Calculated properties

| Formula | System | Method | Remark | Result |
|---|---|---|---|---|
| clean Cu(111) surface | reaction HfCp(OMe)3 → Hf(C5H5)(OMe)2* + OMe* (HfCp(OMe)3 = (cyclopentadienyl)trimethoxohafnium) at a full inhibitor layer of butanethiol (bound by BuSH → C4H9S* + ½ H2; 6.1 per nm²), less one molecule per cell,, supercell area of 1.48 nm² | r²SCAN+rVV10 | the inhibitors move aside, over an unknown barrier | r‡(Hf–O) for the reacting atoms 2.80 Å; r‡(O–Cu) for the reacting atoms 2.01 Å |
| clean Ru(0001) surface | triisobutylaluminium adsorbed on a full inhibitor layer of (dimethylamino)trimethylsilane (bound by SiMe3(NMe2) → SiC5H14N* + ½ H2; 1.9 per nm²), supercell area of 1.57 nm² | optB88-vdW//r²SCAN+rVV10 | not checked against measurements; the inhibitors move aside, over an unknown barrier | energy change on adsorption of the intact molecule (negative if bound) -1.30 eV |
| pristine amorphous HfO₂ | tetrakis(dimethylamido)hafnium adsorbed on a full inhibitor layer of aniline (bound by aniline → C6H6N* + H*; 1.7 per nm²), less one molecule per cell,, supercell area of 1.19 nm² | ωB97M-V//r²SCAN+rVV10 | not checked against measurements; one patch of a glass that a learned potential made; the reference layer relaxed to a lower form | energy change on adsorption of the intact molecule (negative if bound) -3.47 eV |
| bare TiN(100) | reaction CH3O3S* → CH3O2S* + O* at a full inhibitor layer of methanesulfonic acid (bound by MeSO3H → CH3SO3* + ½ H2; 5.6 per nm²), 1.78 nm² cell | transition-state theory on r²SCAN+rVV10 | this method missed its lab check on layers' densities and losses; the products may lie far above their lowest places; with estimated vibrations | log k_b (base 10, backward reaction, s⁻¹) at 250 °C 10.0 |
| amorphous SiO₂ surface bearing 4.1 OH groups per nm² | reaction O-H* + Ru(acac)2(CO)2 → O-Ru(acac)(CO)2* + Hacac (Ru(acac)2(CO)2 = bis(acetylacetonato)dicarbonylruthenium) at a full inhibitor layer of (dimethylamino)trimethylsilane (bound by SiMe3(NMe2) + H* → SiC3H9* + C2H7N; 2.8 per nm²), less one molecule per cell,, 10 Pa gas pressure, 1.45 nm² cell | transition-state theory on ωB97M-V//r²SCAN+rVV10 | not checked against measurements; crowded by its periodic images; from a constrained structure, not a true saddle; one patch of a glass that a learned potential made; the slab has a lower form; the top may be a constrained point on the way into the layer; with estimated vibrations | Arrhenius activation energy of the surface reaction starting from the adsorbed state at 250 °C 0.78 eV; decadic logarithm of the rate coefficient in s⁻¹ for reaction out of the adsorbed state at 250 °C 3.5 |
| clean W(110) surface | WF6 adsorbed on a full inhibitor layer of aniline (bound by aniline → C6H6N* + ½ H2; 2.7 per nm²), less one molecule per cell,, supercell area of 1.48 nm² | transition-state theory on r²SCAN+rVV10 | not checked against measurements; with estimated vibrations | Arrhenius activation energy of molecular desorption at 400 °C 3.36 eV; log₁₀ of the Arrhenius prefactor for desorption of the intact molecule, in s⁻¹, at 400 °C 17.7; decadic logarithm of the molecular desorption rate constant in s⁻¹ at 250 °C -14.7; decadic logarithm of the molecular desorption rate constant in s⁻¹ at 400 °C -7.5; decadic logarithm of the molecular desorption rate constant in s⁻¹ at 550 °C -2.9 |